{"formula": "amorphous InGaZnO4", "case": "O atom (bonded to 1 In and 2 Ga; to 2 In and 2 Ga without the defect; 3.73 Å from the defect) at an O vacancy (charge +2; the missing O was bonded to 3 In and 1 Zn; nearest metals Zn at 1.7 Å, In at 2.2 Å, In at 2.3 Å, Ga at 3.1 Å and Ga at 3.3 Å)", "xc": "LAK on r2SCAN geometries", "remark": "such values missed their lab check; a learned potential made the glass; includes a lasting rearrangement of the glass", "quadrupole coupling C_Q of ¹⁷O [MHz]": -2.59}
{"formula": "one Rh atom on free-standing pristine monolayer 1H-MoTe2", "xc": "r2SCAN+rVV10", "remark": "this method missed its lab check", "binding energy (at its deepest site, against the free atom, positive if bound) [eV]": 4.06, "energy relative to the free atom (at the transition state for passing through) [eV]": -2.25, "energy relative to bulk Rh (at its deepest site) [eV]": 1.73, "energy relative to bulk Rh (at the transition state for passing through) [eV]": 3.54}
{"formula": "reaction Ru(cyclo[C(CH2)CHCHCHCH])(MeCp)* → Ru(MeCp)* + cyclo[C(CH2)CHCHCHCH]* on Ru(0001)", "xc": "harmonic transition-state theory on optB88-vdW//rev-vdW-DF2", "remark": "the same calculation in rev-vdW-DF2 missed its lab check on barriers", "log10 of the forward rate constant in s⁻¹ (200 °C)": 13.0, "log10 of the forward rate constant in s⁻¹ (300 °C)": 13.1, "log10 of the forward rate constant in s⁻¹ (400 °C)": 13.1, "log10 of the backward rate constant in s⁻¹ (300 °C, per site at unit coverages)": 4.0}
{"formula": "one added water molecule (whole or as two hydroxyls) in amorphous In-Ga-Zn oxide (In:Ga:Zn = 3:1:2)", "case": "Fermi level at the conduction band minimum, against water vapour", "xc": "HSE06 (relaxed in HSE06)", "remark": "a learned potential made the glass; not checked against measurements, and a related check on crystals missed; without dispersion", "standard deviation over sites beside voids of the formation energy (charge 0, as two hydroxyls) [eV]": 0.46, "standard deviation over sites beside voids of the formation energy (charge 0, as a whole molecule) [eV]": 0.23}
{"formula": "amorphous oxide with a metal composition of In:Ga:Zn = 4:2:3", "case": "O atom (bonded to 1 In and 2 Zn; 3.94 Å from the defect) at interstitial H (charge -1; as a hydroxyl; nearest metals Zn at 2.3 Å, Zn at 2.3 Å, Zn at 2.5 Å, In at 2.7 Å and In at 3.1 Å)", "xc": "r²SCAN", "remark": "such values missed their lab check; a learned potential made the glass; it may ionize in a larger cell; metals trap two of the electrons, and in HSE06 such forms are almost never as stable as charge +1", "quadrupole coupling C_Q of ¹⁷O [MHz]": 4.28, "field-gradient asymmetry η": 0.68}
{"formula": "the reaction Mo((CH3)3CN)(N(CH3)2)* → Mo(N(CH3)2)* + (CH3)3CN* on Si-terminated Mo3Si(110)", "xc": "r2SCAN+rVV10//rev-vdW-DF2", "remark": "the same calculation in rev-vdW-DF2 missed its lab check; the barrier may be too low, as DFT didn't follow the whole path", "activation barrier from the adsorbed reactant [eV]": 1.07}
{"formula": "bare Mo(110)", "case": "O atom (bonded to H and C, and to Mo of the surface) of intact adsorbed BuOH, coverage 0.89 per nm²", "xc": "r2SCAN on r2SCAN+rVV10 geometries", "Bader charge of O (ground state) [e]": -1.25, "Bader charge of O (with the core hole, counting its charge) [e]": -0.88, "adsorbate's gain of Bader electrons with the core hole (which overstates the charge transfer)": 0.49}
{"formula": "amorphous oxide with a metal composition of In:Ga:Zn = 1:1:4", "case": "Zn atom (bonded to 4 O; 2.63 Å from the defect) at interstitial H (charge -1; as H on metal; nearest metals Zn at 1.6 Å, Zn at 1.9 Å, Zn at 2.6 Å, Zn at 2.8 Å and Zn at 2.9 Å)", "xc": "HSE06 on r2SCAN geometries", "remark": "such values missed their lab check; a learned potential made the glass; usually not the lowest form at this charge; includes a lasting rearrangement of the glass; the sign means little, as η is near 1", "quadrupole coupling C_Q of ⁶⁷Zn [MHz]": 20.1}